* homogeneous gas reaction in which BBr₃ and Al(C₂H₅)₃ swap ligands to yield BBr₂CH₂CH₃ and Al(C₂H₅)₂Br: transition-state theory with Eckart tunneling on r2SCAN-D4//ωB97X-D3(BJ) (remark: not checked against measurements; overstated, as the saddle lies below the reactants) decadic logarithm of the reaction rate constant in cm³ per molecule per second at 100 °C in the high-pressure limit -15.6, decadic logarithm of the reaction rate constant in cm³ per molecule per second at 200 °C in the high-pressure limit -15.6, decadic logarithm of the reaction rate constant in cm³ per molecule per second at 300 °C in the high-pressure limit -15.6, decadic logarithm of the reaction rate constant in cm³ per molecule per second at 400 °C in the high-pressure limit -15.5